DFT results

[r2SCAN+rVV10 shifted to the HSE06 gap] Br₅In₃Sn [P2₁2₁2₁, No. 19]: static index of refraction (electronic only) = 2.53, ε_inf = 6.38, n at 589 nm = 2.80, zero-frequency electronic birefringence Δn(0) = 0.076, birefringence Δn at 589 nm = 0.125, direct optical absorption onset E_onset at 1 μm⁻¹ = 2.78 eV
[DFT-r2SCAN] AgCr₄InS₈ thiospinel: chromium 3d band centre (filled states only, valence band top at zero) = -2.04 eV, S 3p orbital occupancy per atom = 4.7, sulfur 3p band centre (filled states only, valence band top at zero) = -3.01 eV